alpha-Al2O3 (space group R-3c), Pd on Al's site; DD-RSH-CAM (remark: less sure for a partly filled d or f shell; the host's gap may be too wide); (-2/-3) CTL above the VBM 8.31 eV; (-2/-3) CTL below the CBM 1.67 eV